First-principles data

## monoclinic SrSiO<sub>3</sub>(10-1)/hexagonal CdS(11-20) heterojunction
r²SCAN+rVV10 with HSE06 band edges results
ΔE<sub>v</sub> (SrSiO<sub>3</sub> relative to CdS): -2.12 eV
ΔE<sub>c</sub> (SrSiO<sub>3</sub> relative to CdS): 2.15 eV

## crystalline Mo<sub>3</sub>Nb/a-HfO<sub>2</sub> interface, interfacial oxygen 4.5 nm⁻²
r²SCAN with HSE06 band edges results
remark: a learned potential made the glass; doubtful
p-type SBH: 3.763 eV

## Rh(111) on CaMoO<sub>4</sub>(112)
r²SCAN+rVV10 results
interlayer distance at the interface: 1.54 angstrom

## Nb<sub>6</sub>C<sub>5</sub> in contact with O-terminated diamond(110)
r²SCAN with HSE06 band edges results
remark: this method failed its lab check
n-type SBH: 3.60 eV
p-type SBH: 1.70 eV

## S_N at the Pt(001)/GaN(0001) interface, 0.71 × 10¹⁴ atoms per square centimeter
r²SCAN results
remark: the reference site may not be converged; an idealized interface; this method failed its lab check on Si and Ge
segregation energy from bulk GaN: -1.65 eV

## cubic CdS(110)/tetragonal CuAlTe<sub>2</sub>(110) heterojunction
r²SCAN+rVV10 results
ΔE<sub>v</sub> (CdS relative to CuAlTe<sub>2</sub>): -1.58 eV

## tetragonal Ca<sub>4</sub>As<sub>2</sub>O(001) on hexagonal BN(0001)
r²SCAN+rVV10 results
work of separation W<sub>sep</sub>: 0.34 J/m²
shortest interfacial contact distance: 3.09 angstrom
interfacial dipole shift: 0.61 eV

## cubic ScAl<sub>3</sub>(100) on tetragonal Mg<sub>2</sub>NF(001)
r²SCAN+rVV10 results
shortest interfacial contact distance: 2.20 angstrom
interfacial dipole shift: 1.44 eV

## IrTe<sub>2</sub>/1L ZrS<sub>2</sub> contact
r²SCAN+rVV10 with HSE06 band edges results
remark: this method failed a lab check: a barrier's change between two contacts, against spectra
n-type SBH: 0.298 eV
p-type SBH: 1.688 eV

## Re(0001) on SnO2(110) (rutile structure)
r²SCAN+rVV10 results
interlayer distance at the interface: 1.80 angstrom

## a-Ge<sub>0.8</sub>Ga<sub>0.2</sub>O<sub>1.9</sub>/GaN insulator-semiconductor interface
r²SCAN with hybrid band edges results
remark: a learned potential made the glass; this method failed a lab check: barrier for electrons
electron barrier height: 1.262 eV

## Pb(111) on Y<sub>2</sub>Si<sub>2</sub>O<sub>7</sub>(110)
r²SCAN+rVV10 with HSE06 band edges results
n-type SBH: 2.51 eV

## rhombohedral YOF(0001) on tetragonal BiOBr(001)
r²SCAN+rVV10 results
work of separation W<sub>sep</sub>: 0.22 J/m²
shortest interfacial contact distance: 2.95 angstrom
interfacial dipole shift: 0.16 eV

## InP–InP<sub>0.25</sub>As<sub>0.75</sub> heterointerface on a (110) In<sub>0.5625</sub>Al<sub>0.4375</sub>As substrate
HSE06 with spin–orbit coupling results
ΔE<sub>c</sub> (InP0.25As0.75 relative to InP): -0.273 eV
ΔE<sub>v</sub> (InP relative to InP0.25As0.75): -0.480 eV
calculated band gap E<sub>g</sub> of InP: 1.351 eV
calculated band gap E<sub>g</sub> of InP0.25As0.75: 0.597 eV

## Pnma NiSi(111) on P63/mmc MoTe2(0001)
r²SCAN+rVV10 results
remark: this method failed a lab check: work of separation
work of separation W<sub>sep</sub>: 1.08 J/m²

## cubic YMg(110) on tetragonal MgAs<sub>4</sub>(103)
r²SCAN+rVV10 results
shortest interfacial contact distance: 2.53 angstrom
interfacial dipole shift: -0.78 eV

## orthorhombic SrSn(010) on cubic Mo<sub>3</sub>Ga(110)
r²SCAN+rVV10 results
work of separation W<sub>sep</sub>: 2.05 J/m²
shortest interfacial contact distance: 2.76 angstrom
contact potential difference Φ(SrSn) − Φ(Mo<sub>3</sub>Ga): -1.77 eV

## orthorhombic Na<sub>3</sub>AgO<sub>2</sub>(110)/tetragonal LaOCl(001) heterojunction
r²SCAN+rVV10 with HSE06 band edges results
ΔE<sub>v</sub> (Na<sub>3</sub>AgO<sub>2</sub> relative to LaOCl): 3.23 eV
ΔE<sub>c</sub> (Na<sub>3</sub>AgO<sub>2</sub> relative to LaOCl): -0.08 eV

## cubic BP(110)/SiC(110) (F-43m) heterojunction
HSE06 results
ΔE<sub>v</sub> (BP relative to SiC): 1.56 eV

## Cu<sub>2</sub>Sb in contact with diamond(110)
r²SCAN with HSE06 band edges results
remark: this method failed its lab check
n-type SBH: 4.06 eV
p-type SBH: 1.23 eV

## Sn(100) on BaWO4(001) (scheelite structure)
r²SCAN+rVV10 results
remark: this method failed a lab check: a work of adhesion's change between two substrates
work of separation W<sub>sep</sub>: 0.35 J/m²
work of adhesion (lesser of the work of separation and twice the metal surface energy): 0.35 J/m²
equilibrium wetting angle θ<sub>eq</sub>: 114 deg

## orthorhombic ScSi(001) on cubic KI(100)
r²SCAN+rVV10 results
remark: this method failed a lab check: work of separation
work of separation W<sub>sep</sub>: 0.53 J/m²

## Mg<sub>2</sub>Er in contact with 6H-SiC(0001)
r²SCAN results
interface energy per unit area: 0.88 J/m²

## Mg(0001) on Ni<sub>2</sub>Si(101)
r²SCAN+rVV10 results
remark: this method failed its lab check
work of separation W<sub>sep</sub>: 2.48 J/m²
work of adhesion (lesser of the work of separation and twice the metal surface energy): 1.33 J/m²
equilibrium wetting angle θ<sub>eq</sub>: 0 deg